DFT results

When a substrate-free ZrO₂ film 8 cation layers thick, cut parallel to the (110) plane of the tetragonal P42/nmc crystal (planes indexed using lattice constants 3.6, 3.6, 5.2 Å, after adsorption of 2 H₂O on each face of the 26 Å² cell) is calculated with r2SCAN on r2SCAN+rVV10 geometries (remark: not checked against measurements), the excess energy over the bulk monoclinic (P21/c) polymorph and free H₂O molecules at 0 K is 26.5 meV per cation and the ΔE_bulk of the parent phase relative to the m-phase (P21/c) is 79.8 meV per cation.
We ran HSE06 on r2SCAN geometries on a Zn atom (with a share of the trapped electrons; neighbours O at 1.93 and 1.98 Å; nearest metal Zn at 2.53 Å; 1.45 Å from the defect) at an O vacancy (charge 0; the missing O was bonded to 4 Zn; nearest metals Zn at 1.5 Å, Zn at 1.7 Å, Zn at 2.0 Å, Zn at 2.1 Å and Zn at 2.8 Å) in amorphous gallium zinc oxide with an atomic Ga:Zn ratio of 1:5 (remark: such values missed their lab check; a learned potential made the glass) and found that its ⁶⁷Zn quadrupole coupling C_Q (eQV_zz/h) is 36.9 MHz and its asymmetry parameter η of the electric field gradient tensor is 0.25.